Computed values

We ran LDA on CoCu3 (P-6m2) and found that its net moment is 0.37 μB per atom.
When rhombohedral MnPbSTe (R3m, rhombohedral) is calculated with PBEsol (remark: not the ground state), the net moment is 1.25 μB per atom.
When tetragonal Ni2CoPd (P4/mmm, tetragonal) is calculated with r2SCAN, the net moment is 0.93 μB per atom.
When orthorhombic Rb2NiGe2O6 (C2221, orthorhombic) is calculated with r2SCAN, the net moment is 0.18 μB per atom.
When low-temperature 2H-BaMnO3 (+0.5% strain applied along the [0001] axis) is calculated with PBE, the net moment is 0.60 μB per atom.
In experiments on FeB (Pnma), the saturation moment per atom is 0.56 μB (FeB type, bulk magnetic measurements). When B27 FeB is calculated with revPBE, the net moment is 0.62 μB per atom.
When MnFe7 (Cmmm) (-0.5% biaxial strain in the (010) plane) is calculated with LDA (VWN), the net moment is 1.90 μB per atom.
We ran PBEsol on orthorhombic FeCoNi2 (Pmm2, orthorhombic) ((010) biaxial strain, ε = +2.4%) and found that its net moment is 1.40 μB per atom.
When tetragonal FeCoPt (I4mm, tetragonal) is calculated with WC, the net moment is 1.55 μB per atom.
When tetragonal Nb3Fe3Ga2C2 (P-4m2, tetragonal) is calculated with PBE, the net moment is 0.55 μB per atom.
We ran PBEsol on MnZn3SeTe3 (Amm2) (at 1 GPa) and found that its net moment is 0.62 μB per atom.
We ran PBEsol on tetragonal MnZnTe2 (P-4m2, tetragonal) (remark: not the ground state) and found that its net moment is 1.24 μB per atom.
We ran PBEsol on hexagonal MnMoN2 (P-6m2, hexagonal) (under an applied pressure of 6 GPa) and found that its net moment is 0.00 μB per atom.
We ran PBE on rhombohedral GdYBi2 (R-3m, rhombohedral) and found that its net moment is 1.74 μB per atom.
When monoclinic Ba2LaCr3O9 (C2, monoclinic) is calculated with PBE+U, the net moment is 0.47 μB per atom.
We ran PBE on a sheet of NiClI (+1.2% biaxial strain in its plane) (remark: doubtful) and found that its net moment is 0.67 μB per atom.